Calculated properties

formula & system & theory & nearest-neighbour Al_ads–Ni_surf distance [Å] & shortest bond between an Al atom of the adsorbate and an Al atom of the surface [Å] & longest C-C bond length in the adsorbate [Å] & internal Al-O bond length of the adsorbate [Å] & longest C–O bond in the adsorbed species [Å] & internal Al-Cl bond length of the adsorbate [Å] \\
\hline
Al(acac)Cl adsorbed on Al/Ni-terminated NiAl(110) & acac: acetylacetonate & rev-vdW-DF2 & 2.32 & 3.09 & 1.49 & 1.83 & 1.30 & 2.20 \\